Calculated properties

gaseous BF(NH3), name: amminefluoroboron by G0W0@ωB97X-D3(BJ)//ωB97X-D3(BJ) (remark: not checked against measurements) => E<sub>B</sub> of occupied level 5 (numbered from the HOMO, degenerate levels grouped) 20.4 eV, E<sub>B</sub> of occupied level 6 (numbered from the HOMO, degenerate levels grouped) 27.9 eV, E<sub>B</sub> of occupied level 7 (numbered from the HOMO, degenerate levels grouped) 39.4 eV